Calculated properties

compound & space group & system & functional & remark & result \\
\hline
LiGa$_2$SbSe$_2$ & No. 119 & (101) slab & r2SCAN+rVV10 & may be polar & surface energy per unit area 0.6 J/m² \\
gold gallium oxide AuGa$_3$O$_6$ & No. 14 & - & r2SCAN & - & magnetic moment per atom 0.0 Bohr magnetons per atom \\
NaSbO$_3$ & No. 221 & (310) slab & r2SCAN & perhaps lowered by a distortion & surface energy per unit area 1.4 J/m² \\
CaLa$_3$Mg$_5$ intermetallic & No. 148 & - & r2SCAN & - & mass density 3.49 g/cc; formation energy ΔE$_{cp}$ relative to the most competing phases 29 meV/atom; cohesive energy of the solid 2.59 eV per atom; DOS at the Fermi level 0.99 per eV per atom \\
YFe3Si2 & P6/mmm & (20-21) surface & r2SCAN & - & work function Φ 3.8 eV \\
Sn5C & R-3m & - & r2SCAN & - & magnetic moment per atom 0.0 Bohr magnetons per atom \\
BiTiO3 & P-1 & - & r2SCAN+U+rVV10 & - & mass density 7.37 g/cc; formation energy ΔE$_{cp}$ relative to the most competing phases 51 meV/atom; DOS at the Fermi level 0.04 per eV per atom \\
tungsten cobalt boride WCo$_3$B$_2$ & No. 166 & - & r2SCAN & - & elastic shear modulus 153 GPa; Young modulus 392 GPa \\
zinc palladium scandium fluoride ZnPdScF$_7$ & No. 2 & - & r2SCAN & - & mass density 4.44 g/cc; formation energy ΔE$_{cp}$ relative to the most competing phases 19 meV/atom; cohesive energy of the solid 4.46 eV per atom \\
ScCoPd$_2$ intermetallic & No. 123 & double counting: fixed, bands: pbesol, kelvin: 600 & PBEsol+DMFT at 600 K with a fixed double counting & - & DMFT magnetic-ion character of the band-edge states (lesser of the two edge values, 0 if there is no gap or a broad band defines it) 0.00 % \\
silver aluminum oxide AgAl$_3$O$_5$ & No. 2 & - & r2SCAN & - & theoretical smallest valence-to-conduction band separation at the same k-point 2.15 eV \\
CuRuO3 & P2/m & - & r2SCAN & - & mass density 6.61 g/cc; formation energy ΔE$_{cp}$ relative to the most competing phases 35 meV/atom; cohesive energy of the solid 4.73 eV per atom; DOS at the Fermi level 0.24 per eV per atom \\